{"formula": "MgC₂", "sg": "P4₂/mnm, No. 136", "case": "rhodium replacing magnesium (Rh_Mg), substitution level 1/16", "xc": "HSE06", "remark": "doubtful: the cell's symmetry or starting geometry may have kept it from a lower structure", "doped-site bond distance d_avg, averaged over the 2 nearest neighbours [Å]": 2.025}
{"formula": "FrY₂F₇", "sg": "Cmmm, No. 65", "case": "sulfur replacing fluorine (S_F) (site 2 of 3), substitution level 1/21", "xc": "HSE06", "doped-site bond distance d_avg, averaged over the 2 nearest neighbours [Å]": 2.702, "change in cell volume per atom [%]": 1.594}
{"formula": "y-Y₂Si₂O₇", "case": "bromine replacing oxygen (Br_O) (site 3 of 5), substitution level 1/28", "xc": "HSE06", "remark": "doubtful: a label or description may not fit the structure that was computed", "doped-site bond distance d_avg, averaged over the 2 nearest neighbours [Å]": 2.500}
{"formula": "SrSb₂Se₄", "sg": "Fdd2, No. 43", "case": "phosphorus replacing selenium (P_Se) (4-fold site), substitution level 1/16", "xc": "r2SCAN", "doped-site bond distance d_avg, averaged over the 2 nearest neighbours [Å]": 2.560, "change in cell volume per atom [%]": 0.913}
{"formula": "SiO₂", "sg": "Ama2, No. 40", "case": "phosphorus replacing oxygen (P_O) (site 3 of 3), substitution level 1/24", "xc": "HSE06", "doped-site bond distance d_avg, averaged over the 2 nearest neighbours [Å]": 2.209, "change in cell volume per atom [%]": 1.205}
{"formula": "Ba₂F₅", "sg": "Ibam, No. 72", "case": "sulfur replacing fluorine (S_F) (site 2 of 3), substitution level 1/20", "xc": "r2SCAN", "doped-site bond distance d_avg, averaged over the 2 nearest neighbours [Å]": 1.677, "change in cell volume per atom [%]": 16.80}
{"formula": "CaZn₂TeO₆", "sg": "R3, No. 146", "case": "fluorine replacing oxygen (F_O) (site 1 of 2), substitution level 1/24", "xc": "HSE06", "remark": "doubtful: the result may have an error that comes from the set-up or the analysis", "doped-site bond distance d_avg, averaged over the 2 nearest neighbours [Å]": 2.140}
{"formula": "ZnBi2F12", "case": "O substituting for F (site 2 of 6) in a sheet, 8.33% O", "xc": "HSE06", "doped-site bond distance d_avg, averaged over the 2 nearest neighbours [Å]": 2.104}
{"formula": "LiLa₂FeO₆", "sg": "R3̄, No. 148", "case": "aluminum replacing oxygen (Al_O), substitution level 1/24", "xc": "HSE06", "remark": "not the ground state", "doped-site bond distance d_avg, averaged over the 2 nearest neighbours [Å]": 1.803, "change in cell volume per atom [%]": 11.84}
{"formula": "Rb2NaHgF6", "sg": "Fm-3m", "case": "O substituting for F, 1 in 24", "xc": "r2SCAN", "remark": "doubtful: the cells may differ in a second way, such as a distortion that only some of them made, so their differences needn't come from the stated change", "doped-site bond distance d_avg, averaged over the 2 nearest neighbours [Å]": 2.136, "change in cell volume per atom [%]": -0.333}
{"formula": "Ge₂ZrF₈", "sg": "C2/m, No. 12", "case": "oxygen replacing fluorine (O_F) (site 3 of 3), substitution level 1/32", "xc": "r²SCAN+rVV10", "remark": "doubtful: the cells may differ in a second way, such as a distortion that only some of them made, so their differences needn't come from the stated change", "doped-site bond distance d_avg, averaged over the 2 nearest neighbours [Å]": 1.866, "change in cell volume per atom [%]": -2.875}
{"formula": "SbI₃Cl₈", "sg": "P1̄, No. 2", "case": "selenium replacing iodine (Se_I) (next to 2 I), Se doping level: 16.7%", "xc": "r²SCAN+D3(BJ)", "doped-site bond distance d_avg, averaged over the 2 nearest neighbours [Å]": 2.483, "change in cell volume per atom [%]": 0.630}
{"formula": "BaIrO₃", "sg": "C2/c, No. 15", "case": "arsenic replacing oxygen (As_O) (site 5 of 5), substitution level 1/18", "xc": "r2SCAN", "doped-site bond distance d_avg, averaged over the 2 nearest neighbours [Å]": 2.353, "change in cell volume per atom [%]": 3.952}
{"formula": "cubic perovskite BaFeO₃", "case": "selenium replacing oxygen (Se_O), Se doping level: 8.33%", "xc": "r2SCAN", "doped-site bond distance d_avg, averaged over the 2 nearest neighbours [Å]": 2.346, "change in cell volume per atom [%]": 15.04}
{"formula": "CsYSnCl6", "sg": "P312", "case": "Se substituting for Cl, 5.56% Se", "xc": "r2SCAN", "doped-site bond distance d_avg, averaged over the 2 nearest neighbours [Å]": 2.680}
{"formula": "CuHgF₅", "sg": "P1̄, No. 2", "case": "bromine replacing fluorine (Br_F) (next to 2 Cu), substitution level 1/20", "xc": "PBEsol", "doped-site bond distance d_avg, averaged over the 2 nearest neighbours [Å]": 2.383, "change in cell volume per atom [%]": 3.668}
{"formula": "Ba2RuInO6", "sg": "Fm-3m", "case": "Cl substituting for O, 1 in 18", "xc": "r2SCAN", "remark": "not the ground state", "doped-site bond distance d_avg, averaged over the 2 nearest neighbours [Å]": 2.363, "change in cell volume per atom [%]": 3.981}
{"formula": "ordered Cs₁.₅Li₁.₅As", "sg": "R3̄m, No. 166", "case": "lead replacing lithium (Pb_Li), substitution level 1/12", "xc": "PBEsol", "doped-site bond distance d_avg, averaged over the 2 nearest neighbours [Å]": 2.776, "change in cell volume per atom [%]": 2.724}
{"formula": "Zr3InC", "sg": "Pm-3m", "case": "Nb substituting for Zr, 16.7% Nb", "xc": "r2SCAN", "doped-site bond distance d_avg, averaged over the 2 nearest neighbours [Å]": 2.144, "change in cell volume per atom [%]": -2.394}
{"formula": "HgO", "sg": "P3₂21, No. 154", "case": "gold replacing mercury (Au_Hg), substitution level 1/12", "xc": "r²SCAN+D3(BJ)", "remark": "doubtful", "doped-site bond distance d_avg, averaged over the 2 nearest neighbours [Å]": 2.032}
{"formula": "Fr₂LiYAt₆", "sg": "I4/mmm, No. 139", "case": "bromine replacing astatine (Br_At), substitution level 1/18", "xc": "r2SCAN", "doped-site bond distance d_avg, averaged over the 2 nearest neighbours [Å]": 2.689, "change in cell volume per atom [%]": -1.148}
{"formula": "Ba3SrTa2O9", "sg": "P63/m", "case": "F substituting for O (5-fold site), 1 in 18", "xc": "r2SCAN", "doped-site bond distance d_avg, averaged over the 2 nearest neighbours [Å]": 2.410, "change in cell volume per atom [%]": -0.209}
{"formula": "Rb₂CaZnF₆", "sg": "Fm3̄m, No. 225", "case": "sulfur replacing fluorine (S_F), substitution level 1/24", "xc": "r2SCAN", "doped-site bond distance d_avg, averaged over the 2 nearest neighbours [Å]": 2.403, "change in cell volume per atom [%]": 3.917}
{"formula": "WN2", "sg": "Fd-3m", "case": "Se substituting for N, 1 in 16", "xc": "r2SCAN", "doped-site bond distance d_avg, averaged over the 2 nearest neighbours [Å]": 2.449, "change in cell volume per atom [%]": -4.575}
{"formula": "BaTeSe₂", "sg": "P4mm, No. 99", "case": "bismuth replacing selenium (Bi_Se), Bi doping level: 12.5%", "xc": "PBEsol", "doped-site bond distance d_avg, averaged over the 2 nearest neighbours [Å]": 3.103, "change in cell volume per atom [%]": 3.268}
{"formula": "AlNbO₄", "sg": "P2, No. 3", "case": "phosphorus replacing oxygen (P_O) (site 4 of 6), substitution level 1/24", "xc": "r2SCAN", "doped-site bond distance d_avg, averaged over the 2 nearest neighbours [Å]": 2.388, "change in cell volume per atom [%]": 9.248}
{"formula": "Ba2DyNbO6", "sg": "Fm-3m", "case": "Cl substituting for O, 16.7% Cl", "xc": "PBEsol", "doped-site bond distance d_avg, averaged over the 2 nearest neighbours [Å]": 2.743, "change in cell volume per atom [%]": 16.28}
{"formula": "CuH₆N₂Br", "sg": "C2/c, No. 15", "case": "zinc replacing copper (Zn_Cu), substitution level 1/4", "xc": "r²SCAN+D3(BJ)", "doped-site bond distance d_avg, averaged over the 2 nearest neighbours [Å]": 2.208, "change in cell volume per atom [%]": 0.120}
{"formula": "MnTiF₆", "sg": "Fm3̄m, No. 225", "case": "chlorine replacing fluorine (Cl_F), substitution level 1/24", "xc": "HSE06", "doped-site bond distance d_avg, averaged over the 2 nearest neighbours [Å]": 2.368, "change in cell volume per atom [%]": -1.281}
{"formula": "K2AgVSe4", "sg": "Fddd", "case": "Te substituting for Se, 1 in 16", "xc": "HSE06", "doped-site bond distance d_avg, averaged over the 2 nearest neighbours [Å]": 2.636, "change in cell volume per atom [%]": 1.314}
{"formula": "Ba₂TiSnO₆", "sg": "Fm3̄m, No. 225", "case": "phosphorus replacing oxygen (P_O), substitution level 1/24", "xc": "r2SCAN", "doped-site bond distance d_avg, averaged over the 2 nearest neighbours [Å]": 2.313, "change in cell volume per atom [%]": 4.337}
{"formula": "CuHgSeBr", "sg": "Pmma, No. 51", "case": "aluminum replacing mercury (Al_Hg) (site 2 of 2), substitution level 1/8", "xc": "r2SCAN", "doped-site bond distance d_avg, averaged over the 2 nearest neighbours [Å]": 2.367, "change in cell volume per atom [%]": 0.141}